Calculated properties

| formula | symmetry | functional | shear modulus [GPa] | Young's modulus [GPa] |
|---|---|---|---|---|
| BaGa2Sb2O7 | C2, no. 5 | r2SCAN+rVV10 | 19 | 48 |